Formula, Symmetry, Functional, Remark, Result
Sn2Sb2STe4, P-3m1, rVV10, -, elastic constant C44 30.49 GPa; Poisson's ratio (Hill average) 0.252
SnIr3V2, P4/mmm, hybrid DFT (HSE06), doubtful: the cell is unstable against strain in DFT, elastic constant C44 5.64 GPa; Poisson's ratio (Hill average) 0.430
RhTlF6, R-3, PET-MAD-S 1.6+D3(BJ) (machine-learned potential), -, elastic constant C44 39.70 GPa; Poisson's ratio (Hill average) 0.301; longitudinal speed of sound in a polycrystal 3.567 km/s; transverse speed of sound in a polycrystal 1.903 km/s; elastic Debye temperature 268.1 K
Al6PAs3Sb2, P-4m2, PET-OMat-S (machine-learned potential), -, elastic constant C44 44.64 GPa; Poisson's ratio (Hill average) 0.262; Vickers hardness (empirical estimate) 5.280 GPa; longitudinal speed of sound in a polycrystal 5.456 km/s; transverse speed of sound in a polycrystal 3.100 km/s; elastic Debye temperature 350.2 K
Hf2N, R-3m, PET-OMAD-S (machine-learned potential), -, elastic constant C44 51.42 GPa; Poisson's ratio (Hill average) 0.327; longitudinal speed of sound in a polycrystal 4.437 km/s; transverse speed of sound in a polycrystal 2.250 km/s; elastic Debye temperature 303.7 K
ordered Zr1.5Hf0.5Cu, P4/mmm, PET-OMat-S (machine-learned potential), -, elastic constant C44 60.18 GPa; Poisson's ratio (Hill average) 0.334; longitudinal speed of sound in a polycrystal 4.342 km/s; transverse speed of sound in a polycrystal 2.168 km/s; elastic Debye temperature 270.7 K
ZnNaSeH, R-3m, PET-OMAD-S (machine-learned potential), -, elastic constant C44 17.51 GPa; Poisson's ratio (Hill average) 0.262; longitudinal speed of sound in a polycrystal 3.911 km/s; transverse speed of sound in a polycrystal 2.220 km/s; elastic Debye temperature 279.9 K
Hf2GaC, R3m, PET-OMAD-S (machine-learned potential), -, elastic constant C44 78.51 GPa; Poisson's ratio (Hill average) 0.239; longitudinal speed of sound in a polycrystal 4.583 km/s; transverse speed of sound in a polycrystal 2.684 km/s; elastic Debye temperature 351.9 K
AlGa2AsSb2, P3m1, PET-MAD-S 1.6 (machine-learned potential), -, elastic constant C44 29.21 GPa; Poisson's ratio (Hill average) 0.255; Vickers hardness (empirical estimate) 4.754 GPa; longitudinal speed of sound in a polycrystal 4.396 km/s; transverse speed of sound in a polycrystal 2.520 km/s; elastic Debye temperature 277.6 K
ZnNiLaSi, R3m, PET-OMat-S (machine-learned potential), -, elastic constant C44 28.17 GPa; Poisson's ratio (Hill average) 0.323; longitudinal speed of sound in a polycrystal 4.440 km/s; transverse speed of sound in a polycrystal 2.272 km/s; elastic Debye temperature 283.0 K
Na3AsSe4, I-43m, DFT (PBEsol), -, elastic constant C44 2.50 GPa; longitudinal speed of sound in a polycrystal 2.736 km/s
GaInAg2Ti2, P-6m2, PET-OMAD-S (machine-learned potential), -, elastic constant C44 37.25 GPa; Poisson's ratio (Hill average) 0.317; longitudinal speed of sound in a polycrystal 4.559 km/s; transverse speed of sound in a polycrystal 2.359 km/s; elastic Debye temperature 305.6 K